Calculations on tetragonal BeIn2S4 in I-42m with r2SCAN yield an enthalpy of formation of -0.88 eV atom⁻¹.

With HSE06+D3, we obtain for tetragonal FeWO4Cl in P4/nmm an enthalpy of formation of -1.82 eV atom⁻¹.

Calculations on orthorhombic Tm2NiSn6 in Cmmm with r2SCAN+rVV10 yield an enthalpy of formation of -0.50 eV atom⁻¹.

Calculations on triclinic Bi14CrO24 in P1 with HSE06 yield an enthalpy of formation of -1.18 eV atom⁻¹.